Compound; System; Method; Remark; A_iso(²⁵Mg) [MHz]; b(²⁵Mg) = (A∥ − a)/2 [MHz]
MgO; aluminum incorporated on the magnesium sublattice next to a magnesium monovacancy, charge +1, spin 1, about C2v symmetry, nucleus: Mg with 6 O at 2.04 to 2.15 Å, 2.15 Å from the atom with the most spin, mean of 4 alike; DD-PBE0 on HSE06 geometries; the isotropic part lacks core polarization; 1.07; -0.12